Zn4SeS3 (P-43m, no. 215), O substituting for S (OS), ordered alloy, at the chemical-potential limit that minimizes the defect formation energy, μ_O = -1.85 eV and μ_S = -0.54 eV referenced to the elements by r2SCAN with HSE06 band edges (remark: not checked against measurements) -> formation energy with Fermi level at valence band top (charge 0) 0.81 eV, formation energy with Fermi level at valence band top (charge -1) 4.27 eV, formation energy with Fermi level at valence band top (charge -2) 7.38 eV, formation energy with Fermi level in mid gap 0.81 eV
ScAl7N8 (Cm, no. 8), Ag at an interstitial site (Ag_i), ordered alloy, under the most favorable growth conditions for the defect, Δμ_Ag = 0 eV relative to the elemental phase by r2SCAN with HSE06 band edges (remark: a lower state may be missing; the defect may not keep this charge in a larger cell; an unsure finite-size correction; not checked against measurements) -> formation energy with Fermi level at valence band top (charge +4) 2.96 eV
YAG (yttrium aluminum garnet), K substituting for Al (KAl), substitutional 16a site bonded to 6 O, mean bond length at the site 1.92 Å, chemical-potential limit that minimises the formation energy, μ_K − μ_K(elemental) = -2.2 eV, μ_Al − μ_Al(elemental) = -6.85 eV by r2SCAN with HSE06 band edges (remark: not converged with the cell's size; not checked against measurements) -> formation energy with Fermi level at valence band top (charge +2) 5.60 eV, formation energy with Fermi level at valence band top (charge 0) 7.75 eV
clausthalite (lead(II) selenide), Zn at an interstitial site (Zn_i), under the most favourable growth conditions for the dopant, Δμ_Zn = -0.32 eV relative to the elemental phase by r2SCAN+rVV10 with HSE06 band edges + a hydrogenic model with r2SCAN's band mass (remark: a lower state may be missing; not checked against measurements) -> formation energy with Fermi level at valence band top (charge +1) 0.85 eV, formation energy with Fermi level at valence band top (charge 0) 1.57 eV